DFT results

- ZrZn$_{3}$ (0001) surface in #194, d$_{slab}$ = 8.6 Å: PET-OMat-S (machine-learned potential) surface energy σ 1.35 J m⁻²
- Hf$_{4}$Co$_{7}$Ge$_{6}$ in #229, $\mathrm{Sc_{Hf}}$ center, 1 out of 8: PBEsol density of states N(E) averaged over approximately E$_{F}$ ± 0.4 eV 0.470 states/eV per atom